First-principles data

BaBiI6K [P312, #149]
functional: r2SCAN+SOC
energy of formation: -1.39 eV/atom

Nb2Ti [P63/mmc, #194]
functional: DFT (r2SCAN)
energy of formation: 0.12 eV/atom

Ta3NbAsSb3 [Cm]
functional: hybrid DFT (HSE06)
remark: doubtful: it includes the strain energy of another functional's geometry
energy of formation: -0.27 eV/atom

CaPd2As2P2 [Immm]
functional: revTPSS
remark: doubtful: it includes the strain energy of another functional's geometry
energy of formation: -0.38 eV/atom

CGa4O4 [I-4, #82]
functional: SCAN+rVV10
energy of formation: -1.48 eV/atom

Al4SiZn [I41/amd, #141]
functional: LAK
remark: doubtful: it includes the strain energy of another functional's geometry
energy of formation: 0.20 eV/atom

HfMo2TaW4 [P-4m2, #115]
functional: DFT (r2SCAN)
energy of formation: -0.05 eV/atom

InRu2Ti [Fm-3m, #225]
functional: DFT-PBEsol
energy of formation: -0.34 eV/atom

As2S4Sr [P1, #1]
functional: AM05
remark: doubtful: it includes the strain energy of another functional's geometry
energy of formation: -0.63 eV/atom

AlMnSn [I4mm, #107]
functional: PET-OMat-S (machine-learned potential)
energy of formation: 0.04 eV/atom

LaSi3Ti [P63/mmc, #194]
functional: DFT-PBEsol
energy of formation: -0.75 eV/atom

InPd6Sn [Fm-3m, #225]
functional: WC
remark: doubtful: it includes the strain energy of another functional's geometry
energy of formation: -0.50 eV/atom

GaIrV [I4mm, #107]
functional: MACE-MPA-0 (machine-learned potential)
energy of formation: -0.42 eV/atom

AuCs3K2Sb2 [R-3m, #166]
functional: DFT (r2SCAN)
energy of formation: -0.63 eV/atom

NScZr3 [Pm-3m, #221]
functional: OFR2
energy of formation: -0.81 eV/atom

AuPtTi2 [Cmmm, #65]
functional: OFR2
energy of formation: -0.64 eV/atom

TaRu2 [I4/mmm]
functional: r2SCAN+SOC
remark: doubtful: it includes the strain energy of another functional's geometry
energy of formation: -0.09 eV/atom

Cd4Se2STe [Pm]
functional: PET-OMat-S+D3(BJ) (machine-learned potential)
energy of formation: -0.52 eV/atom

Mn4NiPt3 [P4/mmm, #123]
functional: DFT-PBEsol
energy of formation: -0.16 eV/atom

Au2BaSnTe4 [I222, #23]
functional: rSCAN
remark: doubtful: it includes the strain energy of another functional's geometry
energy of formation: -0.63 eV/atom

Rh2SnY [I4/mmm, #139]
functional: PET-OMAD-S (machine-learned potential)
energy of formation: -0.80 eV/atom

HfNiY [P4/nmm, #129]
functional: PET-OMat-S (machine-learned potential)
energy of formation: -0.34 eV/atom

As2HfSi2Zr [P4mm, #99]
functional: DFT (r2SCAN)
energy of formation: -0.79 eV/atom

Sr2SnSe3 [P-3m1]
functional: DFT (r2SCAN)
energy of formation: -1.69 eV/atom

Sc4AsS3 [I4/mmm]
functional: hybrid DFT (HSE06)
energy of formation: -1.94 eV/atom

HgI4In2Sn [C2/m, #12]
functional: MACE-MPA-0 (machine-learned potential)
energy of formation: -0.56 eV/atom

Ru2WZn [P4/mmm, #123]
functional: DFT-PBEsol
energy of formation: -0.08 eV/atom

FeMnV2 [Fm-3m, #225]
functional: DFT (r2SCAN)
remark: doubtful
energy of formation: -0.16 eV/atom

InTa3 [P4/mmm, #123]
functional: PET-OMAD-S (machine-learned potential)
energy of formation: 0.01 eV/atom

As3Cu4Mg4P [I4mm, #107]
functional: DFT (LDA)
remark: doubtful: it includes the strain energy of another functional's geometry
energy of formation: -0.40 eV/atom

AuF4Mg [P21/c, #14]
functional: DFT (LDA)
remark: doubtful: it includes the strain energy of another functional's geometry
energy of formation: -2.30 eV/atom

BaCa2LaNi [P4/mmm, #123]
functional: DFT-PBEsol
energy of formation: -0.05 eV/atom